DFT results

Fe2Al4O9 [P-3c1], temperature: 300 / r2SCAN meta-GGA / share of the heat-carrying phonons' scattering that is by four-phonon collisions at 300 K by the Boltzmann equation in r2SCAN 3.7 % / free path beyond which half of the heat is carried at 300 K by the Boltzmann equation in r2SCAN 70.3 nm
AgCu2AsTe4 [I-4], temperature: 300 / r2SCAN+rVV10 / share of the heat-carrying phonons' scattering that is by four-phonon collisions at 300 K by the Boltzmann equation in r2SCAN 18.3 % / free path beyond which half of the heat is carried at 300 K by the Boltzmann equation in r2SCAN 36.8 nm
Mo₂O₃ (molybdenum(III) oxide) [P4/mbm, no. 127], temperature: 300, grain: 20 / r2SCAN+rVV10 / share of the heat-carrying phonons' scattering that is by four-phonon collisions at 300 K by the Boltzmann equation in r2SCAN 2.3 % / free path beyond which half of the heat is carried at 300 K by the Boltzmann equation in r2SCAN 62.5 nm
Ca₇Ge₃N₂ [C2/m, no. 12], temperature: 300 / r2SCAN meta-GGA / share of the heat-carrying phonons' scattering that is by four-phonon collisions at 300 K by the Boltzmann equation in r2SCAN 9.7 % / free path beyond which half of the heat is carried at 300 K by the Boltzmann equation in r2SCAN 6.4 nm
Ca3FeRhO6 [R-3c], temperature: 300 / r2SCAN meta-GGA / share of the heat-carrying phonons' scattering that is by four-phonon collisions at 300 K by the Boltzmann equation in r2SCAN 8.0 % / free path beyond which half of the heat is carried at 300 K by the Boltzmann equation in r2SCAN 14.7 nm
Bi₃Sr₅O [Pnma, no. 62], temperature: 300 / r2SCAN+rVV10 / share of the heat-carrying phonons' scattering that is by four-phonon collisions at 300 K by the Boltzmann equation in r2SCAN 7.4 % / free path beyond which half of the heat is carried at 300 K by the Boltzmann equation in r2SCAN 20.3 nm
InSbSe4 [P2/m], temperature: 300 / r2SCAN+rVV10 / share of the heat-carrying phonons' scattering that is by four-phonon collisions at 300 K by the Boltzmann equation in r2SCAN 5.5 % / free path beyond which half of the heat is carried at 300 K by the Boltzmann equation in r2SCAN 28.0 nm
Pb2EuI6 [P-31m], temperature: 300 / r2SCAN+rVV10 / share of the heat-carrying phonons' scattering that is by four-phonon collisions at 300 K by the Boltzmann equation in r2SCAN 20.4 % / free path beyond which half of the heat is carried at 300 K by the Boltzmann equation in r2SCAN 14.0 nm
Sc₂GeSe [P4/mmm, no. 123], temperature: 300 / r2SCAN+rVV10 / share of the heat-carrying phonons' scattering that is by four-phonon collisions at 300 K by the Boltzmann equation in r2SCAN 11.0 % / free path beyond which half of the heat is carried at 300 K by the Boltzmann equation in r2SCAN 39.1 nm
Sc2SiS [R-3m], temperature: 300, grain: 20 / r2SCAN meta-GGA / share of the heat-carrying phonons' scattering that is by four-phonon collisions at 300 K by the Boltzmann equation in r2SCAN 8.8 % / free path beyond which half of the heat is carried at 300 K by the Boltzmann equation in r2SCAN 25.2 nm
Cd₅Li₂O₅ [Amm2, no. 38], temperature: 300 / r2SCAN meta-GGA / share of the heat-carrying phonons' scattering that is by four-phonon collisions at 300 K by the Boltzmann equation in r2SCAN 16.7 % / free path beyond which half of the heat is carried at 300 K by the Boltzmann equation in r2SCAN 11.1 nm
Si₂Te [Cmcm, no. 63], temperature: 300, grain: 1 / r2SCAN+rVV10 / share of the heat-carrying phonons' scattering that is by four-phonon collisions at 300 K by the Boltzmann equation in r2SCAN 10.5 % / free path beyond which half of the heat is carried at 300 K by the Boltzmann equation in r2SCAN 36.1 nm
EuAl2S4 [Fddd], temperature: 300 / r2SCAN meta-GGA / share of the heat-carrying phonons' scattering that is by four-phonon collisions at 300 K by the Boltzmann equation in r2SCAN 6.1 % / free path beyond which half of the heat is carried at 300 K by the Boltzmann equation in r2SCAN 73.2 nm
MoLuO₄ [P2/c, no. 13], temperature: 300 / r2SCAN meta-GGA / share of the heat-carrying phonons' scattering that is by four-phonon collisions at 300 K by the Boltzmann equation in r2SCAN 3.6 % / free path beyond which half of the heat is carried at 300 K by the Boltzmann equation in r2SCAN 39.9 nm
Sc₂SiTe [I4₁/amd, no. 141], temperature: 300 / r2SCAN meta-GGA / share of the heat-carrying phonons' scattering that is by four-phonon collisions at 300 K by the Boltzmann equation in r2SCAN 7.3 % / free path beyond which half of the heat is carried at 300 K by the Boltzmann equation in r2SCAN 45.1 nm
Y2CTe [R-3m], temperature: 300 / r2SCAN meta-GGA / share of the heat-carrying phonons' scattering that is by four-phonon collisions at 300 K by the Boltzmann equation in r2SCAN 7.3 % / free path beyond which half of the heat is carried at 300 K by the Boltzmann equation in r2SCAN 16.3 nm